Calculated properties

With r2SCAN, we obtain for an O atom (bonded to 1 In and 2 Ga; 2.65 Å from the defect) at an O vacancy holding two H (charge 0; as two H on metals; the missing O was bonded to 1 In, 1 Ga and 2 Zn; nearest metals Ga at 1.8 Å, Zn at 2.0 Å, In at 2.2 Å, Zn at 2.3 Å and In at 3.6 Å) in InGaZnO4 quenched into the amorphous state at 270 K ps⁻¹ (remark: such values missed their lab check; a learned potential made the glass) a quadrupole coupling C_Q of ¹⁷O of 6.35 MHz and a field-gradient asymmetry η of 0.35.